reaction Ni(tmeda)Cl2(g) + 1/5 (CH3)3CNH2(g) → Ni(s) + 4/5 tmeda(g) + 7/10 C2H4(g) + 3/5 HCN(g) + 2 HCl(g), tmeda: tetramethylethylenediamine by r2SCAN+rVV10//rev-vdW-DF2 (remark: this method missed its lab check, putting depositions too far uphill) => electronic contribution to the reaction energy 3.51 eV, Gibbs free energy of reaction at 200 °C and 1 bar partial pressure of each gas 0.87 eV, Gibbs free energy of reaction at 300 °C and 1 bar partial pressure of each gas 0.41 eV, Gibbs free energy of reaction at 400 °C and 1 bar partial pressure of each gas -0.06 eV
W(C₆H₆)₂(gas) + 3 N₂H₄(gas) → W(solid) + C₆H₆(gas) + 6 HCN(gas) + 6 H₂(gas) by RPBE//rev-vdW-DF2 (remark: this method missed its lab check, putting depositions too far uphill) => electronic contribution to the reaction energy 3.29 eV, Gibbs free energy of reaction at 200 °C and 1 bar partial pressure of each gas -4.63 eV, Gibbs free energy of reaction at 300 °C and 1 bar partial pressure of each gas -5.93 eV, Gibbs free energy of reaction at 400 °C and 1 bar partial pressure of each gas -7.24 eV